Simulation summary

Task: estimate the HSE06 hybrid DFT result for hexagonal SrLiAs (P6_3/mmc).
Answer: computed least direct gap 1.94 eV and computed band gap with spin-orbit coupling 1.80 eV

Q: What does r2SCAN meta-GGA give for KBaHf6N9 (P312)?
A: The formation energy is -1.73 eV per atom.

Task: estimate the r2SCAN meta-GGA result for trigonal Rh12Th2As7 (P-3).
Answer: magnetic moment 0.00 μB per atom

Task: estimate the r2SCAN meta-GGA result for rhombohedral Sc7O3N4 (R3).
Answer: shear modulus 151 GPa and Young's modulus 363 GPa

Q: What does r2SCAN meta-GGA give for tetragonal SmOI (P4/nmm) (remark: 4f levels left out)?
A: The computed band gap is 4.03 eV.

Task: estimate the DD-r2SCANH result for rhombohedral SiS2F12 (R-3).
Answer: computed band gap 10.84 eV

Q: What does r2SCAN meta-GGA give for cubic AuMgLi (F-43m)?
A: The shear modulus is 11 GPa and the Young's modulus is 31 GPa.

As measured, NaH (Fm-3m) has a density of 1.36 g/cm³ (298 K) and a cohesive energy of 1.98 eV per atom.
Task: estimate the r2SCAN+rVV10 result for B1 NaH.
Answer: density 1.48 g/cm³, energy above competing phases -308 meV/atom and cohesive energy 2.05 eV/atom

Q: What does r2SCAN meta-GGA give for Li3Ta5V3Fe3Co5Si8 (R3m)?
A: The bulk modulus is 202 GPa.

Q: What does r2SCAN meta-GGA give for triclinic TiZn4Ge2SiN8 (P1)?
A: The density is 5.48 g/cm³, the energy above competing phases is 14 meV/atom and the cohesive energy is 4.47 eV/atom.

Task: estimate the r2SCAN meta-GGA result for triclinic HfGa5ZnN7(310) surface (P1).
Answer: surface energy 1.87 J/m²

Task: estimate the r2SCAN+rVV10 result for orthorhombic Ti2Pb3O7 (Pmm2).
Answer: mean surface energy of the equilibrium shape 0.78 J/m² and share of the equilibrium shape on its main form of face 41 %

Q: What does r2SCAN meta-GGA give for Zr5C3N2 (R-3m)?
A: The density is 6.81 g/cm³, the energy above competing phases is 8 meV/atom, the cohesive energy is 7.51 eV/atom and the states at Fermi level is 0.21 per eV per atom.

Task: estimate the HSE06 hybrid DFT result for orthorhombic ThPr2S5 (Pnma) (remark: 4f levels left out).
Answer: computed least direct gap 2.19 eV and computed band gap with spin-orbit coupling 2.12 eV

Task: estimate the HSE06 hybrid DFT result for trigonal ZnMgCaAs2 (P3m1).
Answer: volume 22.2 Å³ per atom

Q: What does r2SCAN meta-GGA give for TmAlO3 (Pnma) (remark: 4f levels left out)?
A: The computed least direct gap is 6.91 eV.

Task: estimate the the study of doping limits (r2SCAN+rVV10, against HSE06's band edges) result for orthorhombic VCuK2Se4 (Fddd).
Answer: p-type doping limit above the valence-band top -0.42 eV and n-type doping limit below the conduction-band bottom -0.15 eV

Q: What does GGA-PBEsol give for monoclinic Al3Ti2 (C2/m)?
A: The formation energy is -0.39 eV per atom.

Task: estimate the HSE06 hybrid DFT result for tetragonal ordered In0.375Ga0.125Al0.5As (P-4).
Answer: computed band gap with spin-orbit coupling 1.56 eV

Task: estimate the r2SCAN+rVV10 result for orthorhombic TiZnN2(210) surface (Pna2_1).
Answer: surface energy 2.03 J/m²

Q: What does r2SCAN meta-GGA give for cubic MoNaO3 (Im-3)?
A: The volume is 11.3 Å³ per atom.

Experimentally, TiO2 (rutile, P42/mnm) has a mean surface energy of 2.2 J/m² (calorimetry).
Task: estimate the r2SCAN meta-GGA result for cubic TiO2(310) surface (Pm-3m).
Answer: surface energy 1.10 J/m²

Q: What does r2SCAN meta-GGA give for Nb3VCo2Ni2Sn4 (Cmm2)?
A: The largest atomic moment is 1.88 μB, the magnetisation is 0.11 T, the size of the spin polarisation at Fermi level is 73 % and the lead of parallel spins over the best other order is 13 meV per magnetic atom.

Q: What does r2SCAN meta-GGA give for Ca3Y2S6 (C2/m)?
A: The volume is 24.4 Å³ per atom.